Simulation summary

| compound | symmetry | functional | result |
|---|---|---|---|
| Hf3ZrO8 | I-42m | r²SCAN | ρ 9.37 g/cm^3; energy relative to competing phases 43 meV/atom; E_coh 7.70 eV per atom |
| Pt₂SnSiSe₂ | P2₁ | r2SCAN+rVV10 | volume per atom 19.2 Å^3/atom |
| Cu₂HfSe₃ | C2/m | r2SCAN+rVV10 | formation energy -0.85 eV per atom |
| SrCu₄Sn₂ | I4/mcm | r²SCAN | net magnetic moment μ 0.00 μ_B/atom |